formula & space group & case & theory & net magnetic moment μ [μB per atom] \\
\hline
Co7Ni & Fm-3m & - & r²SCAN & 1.69 \\
CrFeIr$_2$ & #47 & (001)-plane biaxial strain: +1% & DFT-LDA & 0.45 \\